formula & symmetry & functional & result \\
\hline
Ca$_2$Ge$_4$MgPt$_3$ & P$\bar{4}$m2 & DFT (r2SCAN) & ε″ (interband, 3 eV) 6.1; ε″ (interband, 5 eV) 6.6 \\
BaCsSe$_4$V & P2$_1$/m & r2SCAN+rVV10 & b-axis hole effective mass 0.49 m0; a-axis hole mass m$_h$,a 1.7 m0; hole effective mass m$_h$* normal to the (001) plane 44 m0 \\
B$_2$Fe$_5$Hf$_2$V & P4/mbm & DFT (r2SCAN) & number of 5d electrons per hafnium atom in filled states 3.1; centroid of the occupied Hf 5d PDOS (E$_F$ = 0) -2.67 eV; number of 3d electrons per vanadium atom in filled states 3.8; centroid of the occupied V 3d PDOS (E$_F$ = 0) -2.12 eV; number of 3d electrons per iron atom in filled states 6.9; centroid of the occupied Fe 3d PDOS (E$_F$ = 0) -1.74 eV \\
MoO$_8$SiY$_2$ & I$\bar{4}$ & r2SCAN + spin-orbit coupling & spin-splitting energy ΔE (VB) 10 meV; spin splitting of the conduction band 0.00 meV \\